Zn<sub>3</sub>Pt<sub>5</sub> (Pbam) by DFT-PBEsol => θ<sub>D</sub> from elastic constants 285.3 K
InPd (Cmcm) by DFT-PBEsol => θ<sub>D</sub> from elastic constants 170.1 K
BiAu<sub>2</sub>Sr<sub>2</sub> (P4/mbm) by MACE-MPA-0 (machine-learned potential) => θ<sub>D</sub> from elastic constants 147.1 K
ordered LuTa<sub>0.5</sub>Nb<sub>0.5</sub>N<sub>2</sub>O (Pm) by DFT-PBEsol => θ<sub>D</sub> from elastic constants 334.4 K
La2AsTe (Cmme) by DFT-PBEsol => θ<sub>D</sub> from elastic constants 244.6 K
CrAl (P4/nmm) by DFT-PBEsol => θ<sub>D</sub> from elastic constants 646.9 K
BiTaGa<sub>2</sub>O<sub>8</sub> (Cmmm), at 6 GPa by DFT-PBEsol => θ<sub>D</sub> from elastic constants 496.4 K
LuYSi<sub>2</sub> (Amm2) by hybrid DFT (HSE06) => θ<sub>D</sub> from elastic constants 404.4 K
AlTlMgTe<sub>4</sub> (I-4) by DFT-PBEsol => θ<sub>D</sub> from elastic constants 166.4 K
Au<sub>3</sub>Ag<sub>2</sub>MgSc (C2) by DFT-PBEsol => θ<sub>D</sub> from elastic constants 204.2 K
Al<sub>2</sub>Sc<sub>2</sub>BaO<sub>7</sub> (P6<sub>3</sub>/m), at 4.5 GPa by DFT (r2SCAN) => θ<sub>D</sub> from elastic constants 588.4 K
InCuCo (I4mm) by DFT-PBEsol => θ<sub>D</sub> from elastic constants 312.8 K
RuIn2 (P4/mmm) by DFT-PBEsol => θ<sub>D</sub> from elastic constants 318.3 K
CaGaF5 (C2/m) by SevenNet-0 (machine-learned potential) => θ<sub>D</sub> from elastic constants 429.5 K
TiCuB (R-3m) by PET-OMat-S (machine-learned potential) => θ<sub>D</sub> from elastic constants 527.5 K
Mo2Pd2GeSi (Pmc21) by DFT (r2SCAN) => θ<sub>D</sub> from elastic constants 372.9 K